First-principles data

Crystal	Space group	Method	Result
Fr2NaTlF6	Fm-3m, cubic	r²SCAN shifted to the HSE06 gap with spin–orbit coupling	n(0) 1.60; electronic part of the relative permittivity (ε_el) 2.55; RI at 589 nm 1.61; Abbe number 54; direct-transition absorption onset at α = 1 × 10⁴ cm⁻¹ 5.30 eV; computed energy difference ΔE (absorption onset minus band gap) 0.16 eV
RbCrO3Cl	P2_1/c, monoclinic	r2SCAN	O 2p orbital occupancy per atom 4.6; O 2p-band center vs. VBM (occupied states) -1.82 eV